DFT results

formula & case & functional & remark & result \\
\hline
fluorine interstitial defect in a-In-Ga-O, In/Ga = 1/2 & site where it relaxes to a fluoride ion in the -1 charge state, F coordinated to Ga (1.94 Å) and In (2.28 Å), Fermi level at the CBM, relative to ½F$_{2}$ & HISS & a learned potential made the glass; not checked against measurements; one site in one model; includes a lasting rearrangement of the glass & formation energy in charge state -1 -4.29 eV \\
C adatom on Si-terminated CoSi$_{2}$(111) & - & rev-vdW-DF2 & this method missed its lab check; the surface itself rearranges & formation energy ΔE$_{f}$ with respect to gaseous CH$_{4}$ and H$_{2}$ 2.83 eV \\
atomic Al adsorbed on Al/Ni-terminated NiAl(110) precovered with 6.4 O per nm² & 0.94 nm² cell & rev-vdW-DF2 & this method missed its lab check on clean surfaces; the search may have missed a lower arrangement of the layer & E$_{f}$ vs. bulk Al -0.52 eV; E$_{ads}$ − E$_{ads}$(clean surface), positive if weaker -0.70 eV \\
surface-bound SiCl$_{2}$N(CH$_{3}$)$_{2}$ on PtSi (011) in the b < a < c axis setting, Si-terminated & - & optB88-vdW//rev-vdW-DF2 & the same calculation in rev-vdW-DF2 missed its lab check & formation energy against CH$_{4}$(g), NH$_{3}$(g), SiH$_{4}$(g), HCl(g) and H$_{2}$(g) -2.04 eV \\